Computed values

formula	case	functional	remark	share of the named motion in the band [%]
dried a-SiO₂ surface (strained, exposed Si, 1.4 free OH nm⁻²)	band of the bend of OH bonded to Si (mixed with the Si-O stretch of OH bonded to Si; one mode per cell) at the reacting site before the step O-H* + HfCl4 → O-HfCl3* + HCl, cell covering 1.5 square nanometres	r2SCAN+rVV10	one small patch, and a learned potential made the glass	62
dimerized Si(100) slab (2×1 reconstruction, one terminal H per dimer atom)	band of the bend of CH bonded to two C and Ru (mixed with the C-C stretch of CH bonded to two C and Ru; the 4th highest in wavenumber of 6 such; 2 modes per cell) at the reacting site after the step Si-H* + RuCp2 → Si-Ru(C5H5)* + CpH, cell covering 1.2 square nanometres	r2SCAN+rVV10	the product may have lower forms	54